amorphous Al2O3 surface at a coverage of 7.2 F atoms per nm², surface Al atom (bonded to F and 3 O; 1.6 Å below the adsorbate-free surface's top heavy atom) beside intact adsorbed aniline, adsorption density 0.90 nm⁻² by PBEsol ΔSCF on r2SCAN+rVV10 geometries (remark: its lab check passed, but had no case like this; one small patch, and a learned potential made the glass; the surface is metastable, as it has a lower form; its calibration, in a metal, may not carry over; a bond of the surface opens) => Al 2p3/2 core-electron binding energy (CEBE) from the adsorbate-free substrate's vacuum level on a scale anchored to one measured line 80.86 eV
GaP (P63mc), inversion domain boundary of the type IDB* on (10-10), repeated every 30 Å by DFT-r2SCAN (remark: not checked against measurements; a shift away from the gap comes only from the repetition) => computed band gap reduction -0.002 eV, valence band maximum relative to that of the perfect crystal -0.013 eV, E_CBM − E_CBM(perfect crystal) -0.010 eV
aqueous species Co(C3H6NO2)(H2O)4⁺, octahedral, quartet, ligand bound by 1 amine N and 1 carboxyl O; ligand, in any protonation state: L-alaninate by B3LYP-D4/C-PCM with no outer waters => Co–O(carboxyl) bond length 2.059 Å, Co–N(amine) bond length 2.119 Å, shortest Co–O(water) distance 2.145 Å, longest Co–OH2 bond length 2.161 Å
clean Si(001)-(2×1) surface, ε_xx = ε_yy = +3.0%, neutral Ge atom on Si's site, slab model with a 2.51 nm² lateral cell by rev-vdW-DF2//r2SCAN+rVV10 (remark: r2SCAN+rVV10 missed its lab check) => segregation energy from layer 9 to the surface layer, negative if favorable -0.38 eV, E(layer 2) − E(layer 9) -0.05 eV, segregation energy from the ninth to the third atomic layer (between the dimer rows), negative if favourable -0.07 eV, E(layer 3, under a dimer row) − E(layer 9) 0.03 eV, layer-9-to-layer-4 segregation energy, inter-row position, negative values favour segregation -0.05 eV, energy of the atom in the fourth layer under a dimer row relative to the ninth layer 0.02 eV
NbNiSi (Pnma, #62), after r2SCAN structural relaxation, unit cell with b < a < c by r2SCAN+SOC + Boltzmann transport with a constant mean free path (remark: the same calculation in r2SCAN missed its lab check) => Hall carrier concentration n_H at 295 K (from the magnitude of the mean R_H) 3.94 ×10²² cm⁻³, 295 K Hall mobility per nm of MFP 0.873 cm²/Vs
methylated a-SiO2 (SiOCH model) with 2.8 Si-CH3 and 1.4 OH per nm², reaction O-H* + MoO2Cl2 → O-MoO2Cl* + HCl at a full inhibitor layer of acetic acid (bound by AcOH + OH* → C2H3O2* + H2O; 0.7 per nm²), in-plane cell area 1.45 nm², pressure of the gas 10 Pa by transition-state theory on HSE06-D3(BJ)//r2SCAN+rVV10 (remark: not checked against measurements; one patch of a glass that a learned potential made; the slab may have a lower form; with estimated vibrations) => Arrhenius activation energy for reaction from the adsorbed state (400 °C) 1.06 eV, log10 of the surface reaction rate constant relative to the adsorbed state, k in s⁻¹, T = 400 °C 4.6, decadic logarithm of the reverse reaction rate constant, k in s⁻¹, at 400 °C 8.1, Arrhenius desorption energy E_des of the gaseous product, T = 400 °C 0.28 eV, lg(k_des/s⁻¹) for gaseous product desorption, T = 400 °C 12.8, log10 of the reaction probability per surface collision at 400 °C -8.0
AlN(10-10), with one OH on each top Al and one H on each top N, after adsorbing 1.1 HF per nm², 0.93 nm² cell by r2SCAN+rVV10 (remark: a rebuilt layer, which a real surface needn't reach; the starting surface has a lower form) => highest occupied state of the slab's upper half relative to the vacuum level -5.46 eV, vacuum-referenced CBM projected on the upper half of the slab -1.15 eV
amorphous HfO2 with 6.7 OH/nm², H2 adsorbed on a full inhibitor layer of butanethiol (bound by BuSH + OH* → C4H9S* + H2O; 3.3 per nm²), 1.19 nm² of surface per supercell by r2SCAN+rVV10 (remark: this method missed its lab check on layers' densities and losses; one patch of a glass that a learned potential made) => adsorption energy for molecular (undissociated) adsorption, negative if favorable -0.02 eV
bare TiN(100), MoCl5 adsorbed on a full inhibitor layer of 1-hexyne (bound by BuCCH → C6H9* + ½ H2; 5.6 per nm²), less one molecule per cell,, 1.78 nm² cell by r2SCAN+rVV10 (remark: not checked against measurements; the adsorbed precursor is ionized, so this holds only at about one per cell) => adsorption energy for molecular (undissociated) adsorption, negative if favorable -1.69 eV
CoSi2(111) (bare, Si-Co-Si termination), surface Si atom (bonded to 3 Co and 2 Si, and to N and Sn of the adsorbate; 0.1 Å above the adsorbate-free surface's top heavy atom) beside intact adsorbed Sn(NMe2)4, adsorption density 0.91 nm⁻² by RPBE ΔSCF on r2SCAN+rVV10 geometries (remark: its lab check passed, but had no case like this; partly dissociated, with a bond stretched by over 18%; at best metastable, as a reacted form is lower) => Fermi-referenced Si 2p3/2 XPS binding energy calibrated to a single measured peak 99.60 eV, Si 2p3/2 binding energy shift relative to the substrate peak 0.10 eV
Rh (Fm-3m, #225), free-standing 2.29 nm thick (110) film, thickness 17 ML, temperature 300 K, current direction [001] by PBEsol + non-self-consistent spin-orbit coupling on rescaled r2SCAN geometries (remark: not checked against measurements; functionals differ widely on its moments) => width-normalized ballistic conductance 39.5 G₀/nm, area-specific ballistic conductance G_bal/A 1.35 ×10¹⁵ S/m², ratio of ballistic conductance per cross-sectional area to that of the bulk 0.574, conductivity relative to bulk at the same constant relaxation time 0.326
the gas-phase reaction Bi(iBu)3 → Bi(iBu)2 + iBu by a collision-limit estimate on ωB97M(2)//PBE0-D3(BJ) (remark: not checked against measurements) => maximum possible log10 k∞ at 200 °C, k∞ in s⁻¹ -2.8, maximum possible log10 k∞ at 300 °C, k∞ in s⁻¹ 1.3, maximum possible log10 k∞ at 400 °C, k∞ in s⁻¹ 4.3
[Sb(C2H4NO2)(OH)2(H2O)] dissolved in water, roughly square pyramidal, singlet, ligand bound by 1 amine N and 1 carboxyl O; ligand, in any protonation state: glycinate by B3LYP-D4/C-PCM with no outer waters => O–H bond length for the most positively charged H 0.970 Å, zero-point energy (ZPE) 309.3 kJ mol⁻¹, CN(Sb) 5
vacuum-separated Hf0.5Zr0.5O2 (011) slab containing 8 cation planes and constructed from the non-centrosymmetric orthorhombic structure (space group Pca2_1), polar direction c, Hf/Zr/Hf/Zr plane sequence, per 37 Å² cell the positive face gains 1 F⁻ and the negative face an equal number of H⁺ by one-shot HSE06 on r2SCAN+rVV10 orbitals and geometries (remark: not checked against measurements; sensitive to the arrangement of H; the k-mesh can miss a band edge) => E_vac − E_CBM(bulk) at the positive polar face 3.58 eV, electron affinity from the bulk CBM at the negative polar surface 1.10 eV
gas-phase dissociative ionization e⁻ + Zr(CH2SiMe3)Cl3 → Zr(CH2SiMe3)Cl2 + Cl⁺ + 2 e⁻ by B2GP-PLYP-D3(BJ)//ωB97X-D3(BJ) (remark: not checked against measurements) => minimum energy thermochemically required for the reaction at 0 K 18.07 eV
the reaction Ru(cymene)(chd)* + O* → Ru(cyclo[C(C(CH3)2)CHCHC(CH3)CHCH])(chd)* + OH* on Ru(0001), chd: 1,3-cyclohexadiene, cymene: p-cymene by harmonic transition-state theory on rev-vdW-DF2 (remark: this method missed its lab check on barriers; a bond is so stretched that an adsorbate may be little more than its pieces) => log10 of the reverse rate constant in s⁻¹ at 300 °C, per site at unit coverages -12.3
Ag grain-boundary diffusion in fcc Au along the Σ5 (310)[001] symmetric tilt boundary by DFT-PBEsol (remark: the same calculation in r2SCAN missed its lab check) => Ag–V pair migration energy along [001] (Au sites) 0.70 eV
isolated slab with 6 metal-atom layers built from bulk P42/nmc ZrO2 in the (001) orientation, indexing cell 3.6 Å × 3.6 Å × 5.2 Å, HF uptake of 2 per 26 Å² per side by r2SCAN+rVV10 (remark: not checked against measurements; it may have no barrier to the lower form; only metastable) => longitudinal surface stress along the 5.08 Å edge of the surface cell (negative if compressive) -2.08 N/m, surface stress τ transverse to the 5.08 Å unit-cell edge (τ > 0 tensile) -2.07 N/m, shear surface stress abs(f_12) (axis 1 along the 5.08 Å lattice vector) 0.05 N/m
gas-phase oxygen atom transfer reaction CrO2Cl2 + CO → CrOCl2 + CO2 by ωB97X-D3(BJ) => length of the reacting Cr–O bond in the first reactant 1.53 Å, BO_Mayer(Cr–O) of the reacting bond in reactant 1 2.04, atomic charge of Cr in the first reactant from Hirshfeld population analysis 0.70 e
amorphous InGaZnO4 of low density (4.75 g/cm³), O atom (bonded to 3 In; 3.05 Å from the defect) at an O vacancy (charge +2; the missing O was bonded to 3 In; nearest metals In at 2.2 Å, In at 2.3 Å, In at 2.6 Å, Ga at 3.3 Å and Zn at 3.7 Å) by LAK on r2SCAN geometries (remark: such values missed their lab check; a learned potential made the glass; includes a lasting rearrangement of the glass) => C_Q(¹⁷O) 5.07 MHz
silicon (100)-(2×1) surface, dimer dangling bonds each saturated by one H, reaction Si-H* + SiMe3(OMe) → Si-SiMe3* + MeOH (ligand exchange on a hydrogen-ended surface), slab model with a 1.18 nm² lateral cell by HSE06-D3(BJ)//r2SCAN+rVV10 (remark: not checked against measurements) => forward reaction barrier from the adsorbed state 1.85 eV, transition state energy with respect to the isolated reactants 1.40 eV, E_a,rev (from adsorbed products) 1.28 eV, overall reaction barrier, maximum energy rise from any state to a subsequent state, including product desorption 1.85 eV
amorphous In-Ga-Zn oxide (In:Ga:Zn = 1:3:6), O atom (bonded to 1 In, 2 Ga and 1 Zn at 1.87 to 2.42 Å), defect-free, quenched sample 4 by r2SCAN with semicore states (remark: such values missed their lab check; a learned potential made the glass) => C_Q(¹⁷O) 2.47 MHz
transition state of the gas-phase protolysis Pt(MeCp)(CH3)3 + HI → Pt(MeCp)(CH3)2I + CH4, 2-step reaction in the singlet state, step 1 by ωB97X-D3(BJ) => H-C bond distance (bond that forms during the reaction) 1.40 Å, H-C Mayer bond order (bond formed by the reaction) 0.39
gas-phase dissociation Ni(dmamp)2⁺ → Ni(dmamp)⁺ + dmamp, dmamp: 1-dimethylamino-2-methyl-2-propoxo by ωB97M-V//ωB97X-D3(BJ) (remark: not checked against measurements) => energy change on dissociation at 0 K 4.53 eV